Calculated properties

GeNiTa(010) surface in Pnma, 7.5 Å slab / PBEsol / N(E) within ~0.2 eV of E$_{F}$ 0.814 states/eV per atom
CuSi$_{4}$Zr$_{2}$(001) surface in Cmcm, 9.2 Å slab / r²SCAN / N(E) within ~0.2 eV of E$_{F}$ 0.432 states/eV per atom